## Ta₂Co₃P (space group P6₃/mmc)
r²SCAN results
field gradient Vzz (Ta): -16.1 ×10²¹ V/m²
field gradient's asymmetry (Ta): 0.00
quadrupole coupling size (Ta): 1230 MHz
highest NQR line (Ta): 264 MHz
field gradient Vzz (Co): 1.12 ×10²¹ V/m²
field gradient's asymmetry (Co): 0.53

## Sc₈C₃O₄N (space group R-3m)
r²SCAN results
mean Bader charge (Sc): 1.80 e
mean Bader charge (C): -2.15 e
mean Bader charge (O): -1.50 e
mean Bader charge (N): -1.92 e

## La₂MnIr₃Sb₄ (space group P-4m2)
r²SCAN results
mean Bader charge (La): 1.60 e
mean Bader charge (Mn): 0.59 e
mean Bader charge (Ir): -1.29 e
mean Bader charge (Sb): 0.02 e

## Ca₂Au₃In (space group Fmmm)
r²SCAN results
reflectance (450 nm): 62 %
reflectance (550 nm): 56 %
reflectance (633 nm): 53 %
reflectance (650 nm): 57 %

## RhPd₁₄Sb (space group Amm2)
r²SCAN results
mean Bader charge (Rh): -0.02 e
mean Bader charge (Pd): -0.05 e
mean Bader charge (Sb): 0.74 e

## NiPS (space group Pmn21)
r²SCAN results
nearest neighbours (P–S): 2.13 Å
nearest neighbours (Ni–P): 2.27 Å

## Hf₃TaN (space group Pm-3m)
r²SCAN results
bulk modulus: 176 GPa

## TiNiRhSn (space group I-4m2)
r²SCAN results
electrons per atom (filled shells, Sn 5s): 1.3
band centre from the Fermi level (filled shells, Sn 5s): -8.94 eV
electrons per atom (filled shells, Sn 5p): 3.1
band centre from the Fermi level (filled shells, Sn 5p): -4.13 eV

## RhIr2Pt (space group P4mm)
r²SCAN results
unscreened plasma energy of free electrons: 7.84 eV
least unscreened plasma energy over polarisations: 6.90 eV
plasmonic quality −ε1/ε2 at 633 nm: 0.89
sunlight absorbed by an opaque piece: 18 %
daylight through a 10 nm film: 10 %
width of hyperbolic range: 0.00 eV

## K₂Bi(CO₃)(PO₄) (space group P2₁/m)
r²SCAN results
electrons per atom (filled shells, K 3p): 6.0
band centre from the valence band top (filled shells, K 3p): -11.57 eV
electrons per atom (filled shells, Bi 6s): 1.8
band centre from the valence band top (filled shells, Bi 6s): -8.38 eV
electrons per atom (filled shells, Bi 6p): 1.3
band centre from the valence band top (filled shells, Bi 6p): -4.02 eV

## Tl₃Sc(BO₃)₂ (space group P-3m1)
r²SCAN results
quadrupole coupling size (B): 2.63 MHz
highest NQR line (B): 1.32 MHz
field gradient Vzz (O): -5.01 ×10²¹ V/m²
field gradient's asymmetry (O): 0.84
quadrupole coupling size (O): 3.10 MHz
highest NQR line (O): 0.842 MHz

## C₂₈H₄₀N₂ (space group P-1)
r²SCAN+rVV10 results
formation energy: -0.10 eV/atom

## LaMgPt2 (space group R-3m)
r²SCAN results
absorption of a small sphere in water (400 to 700 nm): 15 μm²/μm³
absorption of a small sphere in water (700 to 1350 nm): 5.7 μm²/μm³

## Ca2PbCl6 (space group P-31m)
r²SCAN+rVV10 results
nearest neighbours (Ca–Cl): 2.72 Å
nearest neighbours (Pb–Cl): 2.90 Å

## AgGe3Te4 (space group Imm2)
r²SCAN+rVV10 results
states at the Fermi level: 0.38 per eV per atom

## Ca₂YPt (space group P4mm)
r²SCAN results
plasma frequency: 3.60 eV
rms Fermi velocity: 5.02 ×10⁵ m/s
resistivity times mean free path: 20.6 ×10⁻¹⁶ Ω m²
lowest plasma frequency: 3.48 eV
highest plasma frequency: 3.83 eV
resistivity times mean free path along best axis: 20.5 ×10⁻¹⁶ Ω m²